Q: What does the Bethe-Salpeter equation for an X-ray absorption spectrum (on r2SCAN's bands) give for LiOH in P4/nmm?
A: The X-ray absorption cross section at the first maximum of the oxygen K edge from the Bethe–Salpeter equation is 1.556 Mb.